WAlB4 (space group P6/mmm, No. 191) / HSE12s / c33: 468.4 GPa / c44: 56.40 GPa / VRH Poisson's ratio: 0.289 / longitudinal wave velocity of the polycrystalline aggregate: 7.212 km/s / v_t (polycrystal): 3.931 km/s / Debye temperature Θ_D from the average sound velocity: 638.9 K
TaRe2MoP4 (space group P3m1, No. 156) / optB86b-vdW / E_form: -0.4 eV per atom
akimotoite (MgSiO3) (space group R-3), -0.75% uniaxial strain along [1-100] / M06 / calculated smallest direct gap: 9.375 eV; vs experiment: unstrained MgSiO3 (enstatite, Pbca): band gap = 8.8 eV (300 K, normal-incidence specular reflectance)
NaAgPtH6 (space group P312, No. 149) / r²SCAN+rVV10 / E_form: -0.1 eV per atom